First-principles data

Compound & Space group & Functional & Result \\
\hline
orthorhombic BaSi2 & - & diffusion Monte Carlo on cohesion (with LDA's fixed nodes) & cohesive energy by diffusion Monte Carlo 4.07 eV per atom \\
Mn2FeRuO6 & R-3 & r2SCAN+U & computed least direct gap 0.57 eV \\